Calculations on rhombohedral CNTaZr(11-20) surface (R3m, no. 160) (film 8.0 angstroms in thickness) with PBE yield a calculated band-gap energy of 0.00 eV.

With HSE06@PBE, we obtain for beta-Ga2O3(100) surface (film 17.9 angstroms in thickness) a calculated band-gap energy of 3.96 eV. When bulk Ga2O3 (β, C2/m) is measured, the optical gap is 4.7 eV (single crystal, (100) face, UV transmission).